DFT results

1. polar orthorhombic (Pca21) ZrO2 with Y on 3.12% of the cation sites and V on 3.12% of the cation sites, stress-free, one quasi-random Zr30YVO64 cell: DFT-r2SCAN (remark: not checked against measurements) mean electronic dielectric constant 5.08
2. polar orthorhombic (Pca21) ZrO2 with Ti on 6.25% of the cation sites, (111) film at +1% biaxial strain, one quasi-random Zr30Ti2O64 cell, single domain, axis 1 the long one and 3 along the polarization as counted from fluorite: DFT-r2SCAN (remark: not checked against measurements) stiffness coefficient C44 79 GPa, stiffness coefficient C55 60 GPa, stiffness coefficient C66 102 GPa